Q: What does DFT-r2SCAN give for the Ti2VGe2 (101) surface [P4/mbm] (t_film = 10.8 Å)?
A: The density of states within about 0.2 eV of the Fermi level is 0.680 states/eV per atom.

Task: estimate the HISS result for the (11-20) surface of BaYPd2Ga2 [P-3m1] (4.5 Å film).
Answer: density of states within about 0.2 eV of the Fermi level 0.703 states/eV per atom